{"compound": "WSe₃", "space_group": "P4/nmm, #129", "method": "DFT (r2SCAN)", "E_f [eV/atom]": 0.12}
{"compound": "GeSi₃C₃Sn", "space_group": "P3m1, #156", "method": "DFT (PBE)", "remark": "doubtful: it includes the strain energy of another functional's geometry", "E_f [eV/atom]": 0.40}
{"compound": "SrCdAlSi2", "space_group": "P3m1", "method": "PW91", "remark": "doubtful: it includes the strain energy of another functional's geometry", "E_f [eV/atom]": -0.19}
{"compound": "Ti₂Sn₂S₅Se₃", "space_group": "Pm, #6", "method": "DFT (r2SCAN)", "remark": "doubtful: it includes the strain energy of another functional's geometry", "E_f [eV/atom]": -0.88}